Computed values

| Formula | System | Theory | Remark | Result |
|---|---|---|---|---|
| bixbyite In2O3(111) with a bridging hydroxyl coverage of 3.4 OH/nm² | reaction O-InMe2* + OH → O-InMe(OH)* + Me (ligand's substitution by a radical; following O-H* + InMe3 → O-InMe2* + CH4; the grafted In is bonded to one O and one OH of the surface), 1.78 nm² supercell | RPBE//r2SCAN+rVV10 | not checked against measurements; a barrierless path may exist; a lower path may exist | transition-state energy (relative to the separated reactants) -1.02 eV; reverse barrier (from the adsorbed products) 0.15 eV |
| amorphous phase of As2Se3 | reaction As-Se + HCl → As-Cl + H-Se of one molecule with one As-Se bond, at one 2.4 Å bond picked as typical, with the attacked As bonded to 3 Se, and the leaving Se to 1 Se and 1 As at an angle of 97° to the bond | r2SCAN+rVV10 | barely checked against measurements; a learned potential made the glass; other bonds change too; probably about 0.2 eV too low, to judge by coupled cluster on molecules; the highest of 2 saddles; includes a lasting rearrangement of the glass | transition-state energy (relative to the free gas and the empty glass) 0.87 eV |
| H-containing amorphous SiOCN (11 at.% H, simulated as Si40O40N18C10H14) | reaction Si-N + CH3OH → Si-OCH3 + H-N of one molecule with one Si-N bond, lowest obtained in a survey of bonds of the same type | PBE0-D3(BJ) on r2SCAN+rVV10 geometries | barely checked against measurements; the glass is a bond-switching model; probably about 0.2 eV too low, to judge by coupled cluster on molecules; the attacked bond doesn't fully break | transition-state energy (relative to the free gas and the empty glass) 0.12 eV |
| amorphous phase of LaAlO3 | reaction Al-O + NH3 → Al-NH2 + H-O of one molecule with one Al-O bond, at a representative 1.76 Å Al–O bond, with the attacked Al coordinated by 4 O, and the leaving O by 2 Al and 1 La at 120° and 134° to that bond | PBE0-D3(BJ) on r2SCAN+rVV10 geometries | barely checked against measurements; a learned potential made the glass; other bonds change too; probably about 0.2 eV too low, to judge by coupled cluster on molecules; the search is unsure in glasses with a metal; the attacked bond doesn't fully break | transition-state energy (relative to the free gas and the empty glass) 1.83 eV; activation barrier (from the molecule's lowest state beside the bond) 0.18 eV |
| θ-TaN(0001), with a full layer of NH in the places of the next N | reaction N-H* + MoO2Cl2 → N-MoO2Cl* + HCl (first ligand exchange), 0.89 nm² supercell | rev-vdW-DF2//r2SCAN+rVV10 | r2SCAN+rVV10 missed its lab check on barriers; a higher saddle may lie on the way; a lower path may exist; its electronic state is in doubt | transition-state energy (relative to the separated reactants) 0.38 eV |
| α-cristobalite SiO2(101) with 4.9 single silanols per nm² | etch step (*O)SiF2(CH3) + HF(g) + NH3(g) → *OH + NH3(g) + SiF3(CH3)(g) (HF breaking the last Si-O back bond, with NH3 as the proton's relay), 1.63 nm² cell | HSE06-D3(BJ)//r2SCAN+rVV10 with a ωB97M-V cluster correction | r2SCAN+rVV10 missed its lab check on barriers; a barrierless path may exist; a higher saddle may lie on the way; the saddle covers only a later part of the step | transition-state energy (relative to the separated reactants) -0.85 eV |
| amorphous phase of MgAl2O4 | reaction Mg-O + HF → Mg-F + H-O of one molecule with one Mg-O bond, lowest obtained in a survey of bonds of the same type | r2SCAN on r2SCAN+rVV10 geometries | barely checked against measurements; a learned potential made the glass; probably about 0.2 eV too low, to judge by coupled cluster on molecules; the search is unsure in glasses with a metal; the molecule may have easier ways to react; the attacked bond doesn't fully break | transition-state energy (relative to the free gas and the empty glass) -0.31 eV |
| amorphous phase of HfSiO4 | reaction Hf-O + H2S → Hf-SH + H-O of one molecule with one Hf-O bond, attack at the Hf of one HfO6 unit, on a typical 2.07 Å bond whose leaving O is linked to 1 Si and 2 Hf at 100° and 141° to it | PBE0-D3(BJ) on r2SCAN+rVV10 geometries | barely checked against measurements; a learned potential made the glass; probably about 0.2 eV too low, to judge by coupled cluster on molecules; the search is unsure in glasses with a metal; the attacked bond doesn't fully break | transition-state energy (relative to the free gas and the empty glass) 1.69 eV; activation barrier (from the molecule's lowest state beside the bond) 0.61 eV |
| a-SiOₓ (x = 1.75, Si40O70 model) | reaction Si-O + HCl → Si-Cl + H-O of one molecule with one Si-O bond, mean value for 3 representative bonds | r2SCAN+rVV10 | barely checked against measurements; the glass is a bond-switching model; probably about 0.2 eV too low, to judge by coupled cluster on molecules | transition-state energy (relative to the free gas and the empty glass) 1.72 eV; activation barrier (from the molecule's lowest state beside the bond) 1.60 eV |
| amorphous SiO2 (OH/Si = 1/6, modeled as Si36O75H6) | reaction Si-OH + H2S → Si-SH + H2O of one molecule with one Si-OH bond, attack at Si in 4-fold O coordination, leaving O attached to 1 H and 1 Si with a bond angle of 125°, at one 1.61 Å bond selected for a low-energy TS | PBE0-D3(BJ) on r2SCAN+rVV10 geometries | barely checked against measurements; the glass is a bond-switching model; probably about 0.2 eV too low, to judge by coupled cluster on molecules; the highest of 2 saddles | transition-state energy (relative to the free gas and the empty glass) 1.24 eV; activation barrier (from the molecule's lowest state beside the bond) 1.67 eV |
| organosilicate glass (SiCOH) with one methyl group to each Si (modelled as Si22C22O33H66) | reaction Si-CH3 + HBr → Si-Br + CH4 of one molecule with one Si-CH3 bond, at one 1.84 Å bond picked as typical, with the attacked Si bonded to O at 1.63, O at 1.63, O at 1.63 and C at 1.84 Å, and the leaving C to 3 H and 1 Si at angles of 111°, 111° and 111° to the bond | r2SCAN+rVV10 | barely checked against measurements; the glass is a bond-switching model; probably about 0.2 eV too low, to judge by coupled cluster on molecules | transition-state energy (relative to the free gas and the empty glass) 1.58 eV; activation barrier (from the molecule's lowest state beside the bond) 1.72 eV |
| amorphous phase of GeSe2 | reaction Ge-Se + NH3 → Ge-NH2 + H-Se of one molecule with one Ge-Se bond, attack at the Ge of one GeSe4 unit, 2.4 Å bond taken as typical, leaving Se shared by 2 Ge with a bridging angle of 101° | PBE0-D3(BJ) on r2SCAN+rVV10 geometries | barely checked against measurements; a learned potential made the glass; probably about 0.2 eV too low, to judge by coupled cluster on molecules; the highest of 2 saddles; a higher saddle may lie on the way | transition-state energy (relative to the free gas and the empty glass) 1.47 eV; activation barrier (from the molecule's lowest state beside the bond) 1.03 eV |